Computed values

Cd2HgZnS4 (#156), uniaxial [11-20] strain of -3%, laterally clamped / HSE06@PBE / computed lowest direct bandgap 1.603 eV